Computed values

1. Ba2Au3Sn4As (P-4m2), neutral Au interstitial, 30-atom cell, from the pure elements: SG4 (remark: doubtful: it includes the strain energy of another functional's geometry) formation energy E_f 0.27 eV
2. Ta2Nb2VN5 (P-6m2), neutral vanadium on the tantalum site, vs. pure elements, 40 atoms/cell: DFT-r2SCAN formation energy E_f 0.18 eV
3. Ge2Bi3SbTe8 (P1), neutral tellurium on the bismuth site (Te_Bi) (site 1 of 3), vs. pure elements, 28 atoms/cell: rVV10 formation energy E_f 1.18 eV
4. HfCoSi (Pnma), neutral cobalt on the silicon site (Co_Si), vs. pure elements, 24 atoms/cell: r²SCAN+rVV10 (remark: doubtful: it includes the strain energy of another functional's geometry) formation energy E_f 2.58 eV
5. MgAl4O7 (C2/c), neutral interstitial magnesium (Mg_i), vs. pure elements, 48 atoms/cell: AM05 (remark: doubtful: it includes the strain energy of another functional's geometry) formation energy E_f 3.07 eV
6. Mg6Sn5Bi (C2/m), neutral interstitial tin (Sn_i), vs. pure elements, 24 atoms/cell: DFT-r2SCAN formation energy E_f 1.55 eV
7. KBiSTe (R3m), neutral bismuth on the sulfur site (Bi_S), vs. pure elements, 28 atoms/cell: PET-OMat-S (machine-learned potential) formation energy E_f 2.25 eV
8. YCo3Cu2 (P6/mmm), neutral B interstitial, 36-atom cell, from the pure elements: DFT-PBEsol formation energy E_f 0.53 eV
9. Cu5ZnO8 (F-43m), neutral interstitial oxygen (O_i), vs. pure elements, 28 atoms/cell: MACE-MPA-0 (machine-learned potential) formation energy E_f 1.23 eV
10. NbIrCu4 (F-43m), neutral copper on the iridium site (Cu_Ir), vs. pure elements, 24 atoms/cell: SCAN+rVV10 (remark: doubtful: it includes the strain energy of another functional's geometry) formation energy E_f 1.57 eV
11. HfAuAl (P-6m2), neutral aluminum on the gold site (Al_Au), vs. pure elements, 36 atoms/cell: DFT-r2SCAN formation energy E_f 0.45 eV
12. Ti2NbRh3 (P4/mmm), neutral niobium monovacancy (V_Nb), vs. pure elements, 24 atoms/cell: r²SCAN+SOC (remark: doubtful: it includes the strain energy of another functional's geometry) formation energy E_f 2.19 eV
13. ordered Sn0.125Ge0.625Si0.25 (Amm2), neutral germanium monovacancy (V_Ge) (site 3 of 4), vs. pure elements, 32 atoms/cell: PBEsol+SOC (remark: doubtful: it includes the strain energy of another functional's geometry) formation energy E_f 1.15 eV
14. UPdIn (P31m), neutral indium on the palladium site (In_Pd) (next to 6 In and 3 U), vs. pure elements, 27 atoms/cell: rVV10 (remark: doubtful: it includes the strain energy of another functional's geometry) formation energy E_f 1.62 eV
15. Nb6C3N (R3), neutral C vacancy (site 2 of 3), 40-atom cell, from the pure elements: vdW-DF-cx (remark: doubtful: it includes the strain energy of another functional's geometry) formation energy E_f 1.72 eV
16. ZrCr2Al4 (I4/mmm), neutral chromium on the aluminum site (Cr_Al), vs. pure elements, 28 atoms/cell: PET-OMat-S (machine-learned potential) formation energy E_f 0.97 eV
17. La3Pt4Ge4 (Immm), neutral lanthanum monovacancy (V_La) (12-fold site), vs. pure elements, 33 atoms/cell: DFT-HSE06 (remark: doubtful: it includes the strain energy of another functional's geometry) formation energy E_f 4.96 eV
18. La2Pd4As3P (P-4m2), neutral palladium monovacancy (V_Pd) (site 3 of 3), vs. pure elements, 40 atoms/cell: optB88-vdW (remark: doubtful: it includes the strain energy of another functional's geometry) formation energy E_f 1.02 eV
19. MgLa2Rh4Si3 (P-4m2), neutral rhodium on the silicon site (Rh_Si) (5-fold site), vs. pure elements, 30 atoms/cell: r²SCAN+rVV10 (remark: doubtful: it includes the strain energy of another functional's geometry) formation energy E_f 2.13 eV
20. tetragonal germanium phosphide (I4mm), neutral germanium on the phosphorus site (Ge_P), in the germanium-rich limit, using a cell of 32 atoms: DFT-HSE06 (remark: doubtful: it includes the strain energy of another functional's geometry) formation energy E_f 0.66 eV
21. Zn6S5Se (C2), neutral sulfur monovacancy (V_S) (site 2 of 3), vs. pure elements, 36 atoms/cell: DFT-r2SCAN formation energy E_f 4.08 eV
22. Rh6B2Sn3Bi2 (P-62m), neutral B vacancy (site 2 of 2), 26-atom cell, from the pure elements: DFT-PBEsol formation energy E_f 1.74 eV
23. ordered In0.5Ga0.5N (Amm2), neutral nitrogen monovacancy (V_N) (site 4 of 5), vs. pure elements, 32 atoms/cell: DFT-r2SCAN formation energy E_f 3.08 eV
24. ordered PdGa0.25Al0.75 (R3), neutral nitrogen interstitial defect (N_i), vs. pure elements, 32 atoms/cell: PET-MAD-S 1.6 (machine-learned potential) formation energy E_f 1.87 eV
25. NbMnAu2 (P4/mmm), neutral gold monovacancy (V_Au), vs. pure elements, 32 atoms/cell: MACE-MPA-0 (machine-learned potential) formation energy E_f 1.77 eV
26. In4GaAs3Sb2 (Cm), neutral indium monovacancy (V_In) (site 2 of 4), vs. pure elements, 30 atoms/cell: DFT-PBEsol (remark: doubtful) formation energy E_f 2.54 eV
27. BaMg2S3 (Immm), neutral barium monovacancy (V_Ba), vs. pure elements, 30 atoms/cell: DFT (LDA) (remark: doubtful: it includes the strain energy of another functional's geometry) formation energy E_f 7.19 eV
28. Sc6ZrSe8 (I4/mmm), neutral interstitial zirconium (Zr_i), vs. pure elements, 30 atoms/cell: DFT-HSE06 (remark: doubtful: it includes the strain energy of another functional's geometry) formation energy E_f 0.46 eV
29. Ag8P (I4/mmm), neutral hydrogen interstitial defect (H_i), in the silver-rich limit, using a cell of 27 atoms: PET-OMat-S (machine-learned potential) formation energy E_f 0.57 eV
30. WAl3 (Pmm2), neutral W-on-Al antisite (site 1 of 3), 32-atom cell, Al-rich: r²SCAN+SOC formation energy E_f 1.47 eV
31. ordered Ta0.0625Nb0.9375 (Cmmm), neutral tantalum on the niobium site (Ta_Nb) (site 2 of 7), in the niobium-rich limit, using a cell of 32 atoms: r²SCAN+SOC (remark: doubtful: it includes the strain energy of another functional's geometry) formation energy E_f 0.08 eV
32. MnFe5Co6 (Immm), neutral manganese on the cobalt site (Mn_Co) (next to 6 Fe and 2 Mn), vs. pure elements, 24 atoms/cell: DFT-PBEsol formation energy E_f 0.57 eV